Benchmark for HgCl (I4/mmm)

C44: calculated: rev-vdW-DF2 8.28 GPa; LDA 11.4 GPa; r²SCAN+rVV10 9.37 GPa | lab: 8.46 GPa (calomel, single crystal, 293 K)
Cohesive energy: calculated: RPA, on the r²SCAN+rVV10 structure 1.45 eV/atom; r²SCAN 1.59 eV/atom; r²SCAN+rVV10 1.77 eV/atom; AFQMC, on the r²SCAN+rVV10 structure 1.65 eV/atom | lab: 631.21 kJ/mol for Hg2Cl2, or 1.6355 eV per atom (298 K)
Density: calculated: r²SCAN+D4 7.14 g/cm³; rev-vdW-DF2 7.04 g/cm³; r²SCAN 6.94 g/cm³; r²SCAN+rVV10 7.32 g/cm³; HSE06+D3 6.808 g/cm³; r²SCAN+D3 7.2 g/cm³; r²SCAN+D3(BJ) 7.193 g/cm³ | lab: 7.166 g/cm³ (calomel, 299 K, X-ray diffraction); 7.15 g/cm³ (tetragonal, 293 K); 7.16 g/cm³ (tetragonal, 298 K)